Calculations on Na substituting for Ba in Ba2SrTeO6 in R-3 (1 in 8) with PBEsol yield a net magnetic moment of the simulation cell (spin only) of 0.991 μ_B and a largest atomic spin magnetic moment of 0.056 μ_B.
Calculations on Mg substituting for In in In2MnTeO8 in Cmmm (1 in 4) with BEEF-vdW yield a net magnetic moment of the simulation cell (spin only) of 5 μ_B and a largest atomic spin magnetic moment of 2.682 μ_B.
With r2SCAN, we obtain for the Se_Ga defect in wurtzite GaP (sublattice concentration 1/24) a net magnetic moment of the simulation cell (spin only) of 1 μ_B and a largest atomic spin magnetic moment of 0.201 μ_B.
With r2SCAN+D3(BJ), we obtain for the N_O defect (next to 2 Al and 1 Ti) in orthorhombic Al4GeO10Ti in No. 38 (sublattice concentration 1/30) a net magnetic moment of the simulation cell (spin only) of 1 μ_B and a largest atomic spin magnetic moment of 0.607 μ_B.
Calculations on the Cd_Ga defect (site 1 of 2) in rhombohedral ordered Sc0.2In0.4Ga0.4N in No. 160 (sublattice concentration 1/6) with LDA (remark: doubtful: a missing or small moment may come from starting with too little spin, or none) yield a net magnetic moment of the simulation cell (spin only) of 0.000 μ_B and a largest atomic spin magnetic moment of 0.000 μ_B.
Calculations on the Bi_Si defect in cubic N2Si in No. 205 (sublattice concentration 1/16) with PBEsol yield a net magnetic moment of the simulation cell (spin only) of 0.997 μ_B and a largest atomic spin magnetic moment of 0.141 μ_B.
With r2SCAN, we obtain for the Sn_Na^× defect (site 2 of 2) in rhombohedral CdCl6Na2Sn in No. 146 (supercell of 30 atoms) (remark: doubtful: the run may have ended in a false, metastable or unconverged electronic or spin state) a net magnetic moment of the simulation cell (spin only) of 0.125 μ_B and a largest atomic spin magnetic moment of 0.040 μ_B.
With PBEsol, we obtain for Cd substituting for Si (site 2 of 2) in SiO2 in Ibam (8.33% Cd) a net magnetic moment of the simulation cell (spin only) of 2 μ_B and a largest atomic spin magnetic moment of 0.332 μ_B.
With HLE16, we obtain for the Zn_Al defect (site 2 of 2) in monoclinic AlKS2 in No. 5 (sublattice concentration 1/8) a net magnetic moment of the simulation cell (spin only) of 1.011 μ_B and a largest atomic spin magnetic moment of 0.271 μ_B.
Calculations on the V_Rb^× defect (13-fold site) in tetragonal O2Rb5RhSe in No. 123 (supercell of 36 atoms) with r2SCAN yield a net magnetic moment of the simulation cell (spin only) of 7 μ_B and a largest atomic spin magnetic moment of 1.339 μ_B.
Calculations on the Au_Ga defect in beta-GaN (sublattice concentration 1/16) with BEEF-vdW yield a net magnetic moment of the simulation cell (spin only) of 1.999 μ_B and a largest atomic spin magnetic moment of 0.479 μ_B.
Calculations on F substituting for O (next to 1 Zn) in Sr2CoZnO2Se2 in Cm (1 in 8) with PBEsol (remark: doubtful) yield a net magnetic moment of the simulation cell (spin only) of 0.020 μ_B and a largest atomic spin magnetic moment of 1.840 μ_B.
Calculations on the Hg_In defect (4-fold site) in monoclinic ordered In1.5Al0.5Se3 in No. 8 (sublattice concentration 1/12) with r2SCAN+D3(BJ) (remark: doubtful) yield a net magnetic moment of the simulation cell (spin only) of 1 μ_B.
With LDA, we obtain for the V_Na^× defect in trigonal F6IrNa2 in No. 162 (supercell of 27 atoms) a net magnetic moment of the simulation cell (spin only) of 4 μ_B and a largest atomic spin magnetic moment of 0.871 μ_B.
Calculations on Y substituting for Ca in CaTiF6 in C2/m (1 in 4) with r2SCAN yield a net magnetic moment of the simulation cell (spin only) of 1 μ_B and a largest atomic spin magnetic moment of 0.318 μ_B.
Calculations on the Ni_Mg defect in calcium titanate-type Al2MgO4 (sublattice concentration 1/6) with SCAN+rVV10 yield a net magnetic moment of the simulation cell (spin only) of 2 μ_B and a largest atomic spin magnetic moment of 1.668 μ_B.